Calculated properties

PBE0-D3(BJ)//ωB97X-D3(BJ) gives the oxidative addition reaction MoCl4 + NH3 → MoH(NH2)Cl4 in the gas phase (remark: the same calculation in ωB97M-V missed its lab check on activation energies) an enthalpy of activation at 298 K (triplet pathway, from separated reactants) of 246.0 kJ/mol. ωB97M-V//ωB97X-D3(BJ) gives the gas-phase formation of Pt(HCOO)Cl(CO)2 and HCl from PtCl2(CO)2 and HCOOH by protonolysis (remark: this method missed its lab check on activation energies) a ΔH‡(298 K) relative to separated reactants on the singlet surface of 35.0 kJ/mol. r2SCAN-D4//ωB97X-D3(BJ) predicts that the gas-phase ligand-exchange reaction Rh(CH2CHCH2)3 + SiCl4 → Rh(CH2CHCH2)2Cl + SiCl3CH2CHCH2 (remark: not checked against measurements; part of the path wasn't followed, so the barrier may be higher) has a ΔH‡(298 K) relative to separated reactants on the singlet surface of 102.7 kJ/mol. ωB97M-V//ωB97X-D3(BJ) gives the gas-phase reaction HCl + Si(NH2)3 → H + SiCl(NH2)3 (second reactant: a molecular model of a K centre, which is a threefold Si with an unpaired electron; surface modeled: silicon nitride) (remark: not checked against measurements) an activation enthalpy at 298 K relative to the separated reactants on the doublet surface of 31.2 kJ/mol. r2SCAN-D4//PBE0-D3(BJ) predicts that the gas-phase reaction TiH(NMe2)3 → Ti(NMe2)2 + HNMe2 (remark: not checked against measurements; the saddle lies below the separated products; the program warned about an electronic state; the products need a change of spin) has a Δ‡H at 298 K (one step) of 215.1 kJ/mol. PW6B95-D3(BJ)//ωB97X-D3(BJ) gives the gas-phase reaction CH3C(O)OH + Si(NH2)(OSiH3)3 → NH3 + Si(OSiH3)3(OC(O)(CH3)) (second reactant: a molecular model of an amino group on oxide; surface modeled: silicon oxynitride) (remark: not checked against measurements) a ΔH‡(298 K) relative to separated reactants on the singlet surface of -15.1 kJ/mol. ωB97M(2)//PBE0-D3(BJ) predicts that the gas-phase reaction TeH(OtBu) → Te + tBuOH (remark: not checked against measurements; the products need a change of spin) has a Δ‡H at 298 K (one step) of 156.8 kJ/mol. CCSD(T)//ωB97X-D3(BJ) gives the gas-phase oxidative addition Ir(C2H4)Cp + NH3 → IrH(C2H4)(NH2)Cp (remark: the same calculation in ωB97M-V missed its lab check on activation energies; its basis overbinds saddles with such heavy atoms, so the barrier is probably too low) a ΔH‡(298 K) relative to separated reactants on the singlet surface of -13.2 kJ/mol. ωB97M-V//ωB97X-D3(BJ) predicts that the gas-phase abstraction Co(acac)2 + H → Co(CH3C(O)CHC(CH2)O)(acac) + H2 (acac: acetylacetonate) (remark: this method missed its lab check on activation energies) has an activation enthalpy at 298 K (from separated reactants, quintet path) of 29.2 kJ/mol. ωB97M-V//ωB97X-D3(BJ) gives the gas-phase ligand exchange MoH2Cp2 + Al(C2H5)3 → MoH(C2H5)Cp2 + AlH(C2H5)2 (remark: not checked against measurements) a ΔH‡(298 K) relative to separated reactants on the singlet surface of 138.5 kJ/mol. r2SCAN-D4//PBE0-D3(BJ) gives the gas-phase reaction Ge(OMe)4 + H2O → Ge(OH)(OMe)3 + MeOH (remark: not checked against measurements; the barrier from the reactants' complex may be much higher) an enthalpy of activation at 298 K (one step, relative to separated reactants) of 35.3 kJ/mol. r2SCAN-D4//ωB97X-D3(BJ) predicts that the gas-phase reaction Al(CH3CH(CH3)O)(CH3)2 + SiH(NH2)3 → AlH(CH3)2 + Si(NH2)3(OCH(CH3)2) (second reactant: a molecular model of a hydride on nitride; surface modeled: silicon nitride) (remark: not checked against measurements; the saddle lies below the separated products) has a ΔH‡(298 K) relative to separated reactants on the singlet surface of -16.2 kJ/mol. CCSD(T)//PBE0-D3(BJ) predicts that the gas-phase reaction TaH(OMe)4 → Ta(OMe)3 + MeOH (remark: not checked against measurements; the saddle lies below the separated products) has a Δ‡H at 298 K (one step) of 226.8 kJ/mol. r2SCAN-D4//ωB97X-D3(BJ) gives the gas-phase reaction Ru(tmm)(CO)2 + C6H5OH → RuH(OC6H5)(tmm)(CO)2 (second reactant: a molecular model of a phenolic hydroxyl; surface modeled: an oxidised carbon mask, or a resist; tmm: trimethylenemethane) (remark: not checked against measurements; the saddle lies below the product; a lower saddle may exist) a ΔH‡(298 K) relative to separated reactants on the singlet surface of 58.4 kJ/mol. optB88-vdW//PBE0-D3(BJ) gives the gas-phase reaction BH2N(C(CH3)(NCH(CH3)2))(CH(CH3)2) → CH3CH(CH3)NC(CH3)NC(CH3)CH3 + BH3 (remark: the same calculation in ωB97M-V missed its lab check on main-group barriers; the saddle lies below the separated products) a one-step enthalpy of activation, 298 K of 100.3 kJ/mol. PBE0-D3(BJ) predicts that the gas-phase reaction MoCp2H2 + NH3 → MoCpH2(NH2) + CpH (remark: not checked against measurements; the saddle lies below the separated products; the barrier from the reactants' complex may be much higher) has an enthalpy of activation at 298 K (one step, relative to separated reactants) of 194.3 kJ/mol and an activation entropy at 298 K and 1 bar for a single step, relative to separated reactants of -151 J/(mol K). r2SCAN-D4//PBE0-D3(BJ) predicts that the gas-phase reaction Sb(SiMe3)3 + NH3 → Sb(SiMe3)2(NH2) + SiHMe3 (remark: not checked against measurements; the barrier from the reactants' complex may be much higher) has an enthalpy of activation at 298 K (one step, relative to separated reactants) of 218.2 kJ/mol. PBE0-D3(BJ) gives the gas-phase reaction CaEt2 → CaHEt + C2H4 (remark: not checked against measurements; the saddle lies below the separated products) a Δ‡H at 298 K (one step) of 75.1 kJ/mol and a ΔS‡ (298 K, 1 bar), one step of -2 J/(mol K). PW6B95-D3(BJ)//ωB97X-D3(BJ) predicts that the gas-phase oxidative addition WCp2 + SiH4 → WH(SiH3)Cp2 (remark: the same calculation in ωB97M-V missed its lab check on activation energies; spin-contaminated; strong spin-orbit coupling is left out) has a ΔH‡(298 K) relative to separated reactants on the singlet surface of 19.2 kJ/mol. r2SCAN-D4//PBE0-D3(BJ) gives the gas-phase reaction Hf(NEt2)4 + H2S → Hf(NEt2)3(SH) + HNEt2 (remark: not checked against measurements; the barrier from the reactants' complex may be much higher) an enthalpy of activation at 298 K (one step, relative to separated reactants) of -10.7 kJ/mol. r2SCAN-D4//PBE0-D3(BJ) predicts that the gas-phase reaction Ta(NEt)(OiPr)3 → Ta(NEt)(OH)(OiPr)2 + propene (remark: not checked against measurements) has a Δ‡H at 298 K (one step) of 230.5 kJ/mol. r2SCAN-D4//PBE0-D3(BJ) gives the gas-phase reaction AlH2(NHtBu) → AlH2(NH2) + Me2C=CH2 (remark: not checked against measurements) a Δ‡H at 298 K (one step) of 296.1 kJ/mol. r2SCAN-D4//PBE0-D3(BJ) predicts that the gas-phase reaction ZnHBr → Zn + HBr (remark: not checked against measurements; the program warned about an electronic state) has a Δ‡H at 298 K (one step) of 256.5 kJ/mol. ωB97M-V//PBE0-D3(BJ) predicts that the gas-phase reaction HfCp2(OiPr)2 → HfCp2(OH)(OiPr) + propene (remark: not checked against measurements) has a Δ‡H at 298 K (one step) of 263.4 kJ/mol, a ΔG^‡ for one step at 298 K, 1 bar of 260 kJ/mol, a ΔG^‡ for one step at 500 K, 1 bar of 258 kJ/mol and a ΔG^‡ for one step at 700 K, 1 bar of 256 kJ/mol.